{"formula": "4H-SiC", "case": "O-for-C substitution paired with a S-for-C substitution, 4H polytype, charge +1, spin 1/2, on the hexagonal site of C and the hexagonal site of C, about C1 symmetry, nucleus: Si with 1 O at 1.81 Å and 3 C at 1.84 to 1.87 Å, with the most spin", "xc": "PBEsol on HSE06 geometries", "remark": "probably depends on the cell's size; sensitive to the k-mesh", "atomic spin population (Voronoi partitioning) [electrons]": 0.088}
{"formula": "polar orthorhombic HfO2", "sg": "Pca21, no. 29", "case": "F-for-O substitution paired with H at an interstitial site, charge -1, spin 1/2, on the O site with 3 Hf at a mean 2.10 Å, about C1 symmetry, nucleus: Hf with 6 O at 2.10 to 2.41 Å, 1 F at 2.13 Å and 1 H at 2.19 Å, 3.52 Å from the atom with the most spin", "xc": "DFT-HSE06", "remark": "this charge is never the stable one; the electron may be partly the host's own", "atomic spin population (Voronoi partitioning) [electrons]": 0.178, "Ns↑ − Ns↓ in the atom's PAW sphere [electrons]": 0.003, "net p-electron spin within the atom's projector augmented-wave sphere [electrons]": 0.004, "d-projected spin magnetization within the atom's PAW sphere [electrons]": 0.143}